With r2SCAN, we obtain for V_Si× in CHA-type silicon(IV) oxide (Si-rich limit) a defect formation energy of 15.0 eV.